DFT results

Compound; Space group; Case; Method; Remark; Result
LaPtIn₃; I4mm; -; HSE12s; doubtful: it relaxed to a cell whose proportions differ from the given one's by over 8%; electronic density of states near the Fermi level (within about 0.4 eV) 0.380 states/eV per atom
Ba₂MgAsSb; Cmc2₁; (100) slab, film thickness 7.1 Å; HISS+SOC; -; calculated E_gap 0.98 eV
IrPdSi2; P21/m; (001) surface, 12.1 Å film; r2SCAN+SOC; -; work function φ 4.69 eV
Ca₂FeIr₄Ge₃; P4̄m2; neutral interstitial germanium, 30-atom supercell; GGA-PBEsol; not the ground state; "electronic density of states near the Fermi level (within about 0.4 eV) 0.517 states/eV per atom; spin polarisation near the Fermi level -16.46 %; net spin magnetic moment per cell 7.087 Bohr magnetons; largest atomic spin magnetic moment 2.723 Bohr magnetons"
Ta₄AlSi; I422; substitutional tungsten on the tantalum site, 1 in every 16 substituted; GGA-PBEsol; -; ΔE_sub 0.61 eV
CrTaC₂; P4/mmm; (110) slab, film thickness 8.6 Å; HISS; -; calculated E_gap 0.00 eV
MgZnO₂; Pna2₁; (100) slab, film thickness 5.7 Å; BEEF-vdW; -; electron affinity (EA) 3.68 eV
Rb₂Pt₃S₄; Fmmm; (110) slab, film thickness 11.0 Å; HISS+SOC; -; calculated E_gap 0.00 eV